1. gas-phase dissociative ionization e⁻ + LaCl2(NHtBu) → LaCl(NHtBu) + Cl⁺ + 2 e⁻: CCSD(T)//ωB97X-D3(BJ) (remark: not checked against measurements) Eth (thermochemical, 0 K) 18.18 eV
2. gas-phase dissociative ionization e⁻ + Mo(acac) → Mo + acac⁺ (rearranged) + 2 e⁻, acac: acetylacetonato: CCSD(T)//ωB97X-D3(BJ) (remark: not checked against measurements; a ground state's spin is unsure) Eth (thermochemical, 0 K) 11.51 eV
3. the gas-phase dissociative ionization e⁻ + TaCl4(OH) → TaCl4⁺ + OH + 2 e⁻: CCSD(T)//ωB97X-D3(BJ) (remark: not checked against measurements) Eth (thermochemical, 0 K) 11.52 eV
4. the gas-phase dissociative ionization e⁻ + Mg(OH)(acac) → Mg(acac) + OH⁺ + 2 e⁻, acac: acetylacetonato: ωB97M-V//ωB97X-D3(BJ) (remark: not checked against measurements) Eth (thermochemical, 0 K) 17.95 eV
5. gas-phase dissociative electron attachment e⁻ + Co(vtms)(CO)(NO) → Co(vtms)(CO) + NO⁻, vtms: vinyltrimethylsilane: r2SCAN-D4//ωB97X-D3(BJ) (remark: not checked against measurements) Eth (thermochemical, 0 K) 2.18 eV
6. ionizing electron–Cr(CO)₅(NH₃) collision in the gas phase that yields the Cr(CO)₅ cation, a neutral NH₃ fragment and 2 free electrons: ωB97M-V//ωB97X-D3(BJ) (remark: not checked against measurements; far from the other functionals; the double hybrid and the other functionals disagree; a ground state's spin is unsure) Eth (thermochemical, 0 K) 8.59 eV
7. gas-phase dissociative electron attachment e⁻ + NiCl2(tmeda) → NiCl(tmeda) + Cl⁻, tmeda: tetramethylethylenediamine: B2GP-PLYP-D3(BJ)//ωB97X-D3(BJ) (remark: not checked against measurements) Eth (thermochemical, 0 K) -0.35 eV
8. reaction Mn(SiH₃)(CO)₄(g) + e⁻ → Mn(SiH₃)(CO)₃⁻(g) + CO(g): B2GP-PLYP-D3(BJ)//ωB97X-D3(BJ) (remark: not checked against measurements; the double hybrid and the other functionals disagree; a ground state's spin is unsure) Eth (thermochemical, 0 K) 0.98 eV